Computed values

According to DFT-r2SCAN, orthorhombic Au₂CaGa₅ (Immm) has a V_zz at the Au nucleus of 10.0 ×10²¹ V/m² and a η_Q(Au) of 0.66.
At the DFT-r2SCAN level, Ca3Ni2PdPt6 (R-3m) shows a V_zz at the Pt nucleus of -23.7 ×10²¹ V/m² and a η_Q(Pt) of 0.26.
At the DFT-r2SCAN level, Mn2PtGa (P4/mmm) shows a V_zz at the Pt nucleus of -18.2 ×10²¹ V/m² and a η_Q(Pt) of 0.55.
At the r2SCAN+rVV10 level, TlAuPuSe3 (Cmcm) shows a V_zz at the Au nucleus of -15.6 ×10²¹ V/m², a η_Q(Au) of 0.26, an Au NQCC (absolute value) of 206 MHz and a highest zero-field quadrupole resonance frequency of the Au nuclei of 104 MHz.
At the DFT-r2SCAN level, tetragonal AuCoTa (I4mm) shows a V_zz at the Au nucleus of -12.3 ×10²¹ V/m², a η_Q(Au) of 0.09, an Au NQCC (absolute value) of 163 MHz and a highest zero-field quadrupole resonance frequency of the Au nuclei of 81.6 MHz.
According to r2SCAN+rVV10, OsOF3 (Cmcm) has a V_zz at the Os nucleus of -22.7 ×10²¹ V/m², a η_Q(Os) of 0.21, an Os NQCC (absolute value) of 472 MHz and a highest zero-field quadrupole resonance frequency of the Os nuclei of 238 MHz.
At the DFT-r2SCAN level, Zr4Os2N (Fd-3m) shows a V_zz at the Os nucleus of -3.05 ×10²¹ V/m², a η_Q(Os) of 0.00, an Os NQCC (absolute value) of 63.4 MHz and a highest zero-field quadrupole resonance frequency of the Os nuclei of 31.7 MHz.
According to DFT-r2SCAN, La6RuSn2 (P-62m) has a V_zz at the Ru nucleus of 2.28 ×10²¹ V/m², a η_Q(Ru) of 0.00, a Ru NQCC (absolute value) of 25.4 MHz, a highest zero-field quadrupole resonance frequency of the Ru nuclei of 7.62 MHz, a V_zz at the Sn nucleus of -1.66 ×10²¹ V/m² and a η_Q(Sn) of 0.00.
At the DFT-r2SCAN level, orthorhombic Cr₂IrPt (Pmm2) shows a V_zz at the Ir nucleus of -9.04 ×10²¹ V/m², a η_Q(Ir) of 0.52, an Ir NQCC (absolute value) of 178 MHz, a highest zero-field quadrupole resonance frequency of the Ir nuclei of 93.1 MHz, a V_zz at the Pt nucleus of -2.32 ×10²¹ V/m² and a η_Q(Pt) of 0.23.
According to DFT-r2SCAN, monoclinic Au₂Sn₇Sr₃ (P2/m) has a V_zz at the Au nucleus of -2.75 ×10²¹ V/m², a η_Q(Au) of 0.40, an Au NQCC (absolute value) of 36.4 MHz and a highest zero-field quadrupole resonance frequency of the Au nuclei of 18.7 MHz.
At the DFT-r2SCAN level, Ca2Pt2Si3 (Cmcm) shows a V_zz at the Pt nucleus of -18.0 ×10²¹ V/m² and a η_Q(Pt) of 0.39.
At the DFT-r2SCAN level, monoclinic AuCa₄Pt (C2/c) shows a V_zz at the Pt nucleus of -13.0 ×10²¹ V/m², a η_Q(Pt) of 0.56, a V_zz at the Au nucleus of 7.29 ×10²¹ V/m², a η_Q(Au) of 0.00, an Au NQCC (absolute value) of 96.4 MHz and a highest zero-field quadrupole resonance frequency of the Au nuclei of 48.2 MHz.
At the DFT-r2SCAN level, tetragonal CoPd₉Pt₂ (P4/mmm) shows a V_zz at the Co nucleus of -2.35 ×10²¹ V/m², a η_Q(Co) of 0.00, a Co NQCC (absolute value) of 23.9 MHz, a highest zero-field quadrupole resonance frequency of the Co nuclei of 5.11 MHz, a V_zz at the Pt nucleus of -1.44 ×10²¹ V/m² and a η_Q(Pt) of 0.00.
According to r2SCAN+rVV10, monoclinic Ag₂F₈Ir (C2/m) has a V_zz at the Ag nucleus of -7.57 ×10²¹ V/m², a η_Q(Ag) of 0.38, a V_zz at the Ir nucleus of 25.0 ×10²¹ V/m², a η_Q(Ir) of 0.29, an Ir NQCC (absolute value) of 493 MHz and a highest zero-field quadrupole resonance frequency of the Ir nuclei of 250 MHz.
At the DFT-r2SCAN level, orthorhombic Ca₄Cu₃Pt (Pmm2) shows a V_zz at the Pt nucleus of 13.8 ×10²¹ V/m² and a η_Q(Pt) of 0.72.
According to DFT-r2SCAN, orthorhombic Au₂MgO₁₆S₄ (Fdd2) has a V_zz at the Au nucleus of -5.68 ×10²¹ V/m² and a η_Q(Au) of 0.82.